{"formula": "Sb4 Se1 Te5", "sg": "C2/m, monoclinic", "case": "isolated sheet, layer count 1", "xc": "PBE+D3(BJ)", "calculated direct gap E_g,dir [eV]": 0.861}
{"formula": "N4 Ta3 W1", "sg": "P-6m2, hexagonal", "xc": "DFT (PBEsol)", "DOS within ~0.4 eV of E_F [states/eV per atom]": 0.274}
{"formula": "TiHfCN", "sg": "R3m", "case": "neutral N vacancy, 28-atom cell", "xc": "DFT (PBEsol)", "mean radial displacement of the defect's first coordination shell (positive outward) [angstrom]": 0.073, "maximum host-atom displacement [angstrom]": 0.108}
{"formula": "RuNiCu3", "sg": "I4mm", "case": "(110) surface, 5.3 Å film", "xc": "DFT-LDA", "remark": "doubtful: it includes the strain energy of another functional's geometry", "surface energy [J/m2]": 2.76}
{"formula": "half-Heusler NiMnSb", "case": "neutral Ni vacancy, supercell of 24 atoms", "xc": "DFT (PBE)", "mean radial displacement of the defect's first coordination shell (positive outward) [angstrom]": -0.056, "maximum host-atom displacement [angstrom]": 0.074}
{"formula": "Br1 Cl1 F2 Rb4", "sg": "P4/m, tetragonal", "xc": "revPBE+D3(BJ)", "average electron effective mass [m₀]": 0.44}
{"formula": "ZnTe", "sg": "P63mc", "case": "neutral Te vacancy (site 2 of 2), 32-atom cell, Te-rich", "xc": "DFT (PBE)", "remark": "doubtful: it includes the strain energy of another functional's geometry", "formation energy E_f [eV]": 2.59}
{"formula": "Se1 Te1 Zn2", "sg": "P3m1, trigonal", "case": "(11-20) surface plane, 4.2 Å thick", "xc": "HSE06@PBE", "calculated direct gap E_g,dir [eV]": 3.506, "experimental value": "bulk ZnSe0.5Te0.5 (alloy, F-43m): band gap = 2.12 eV"}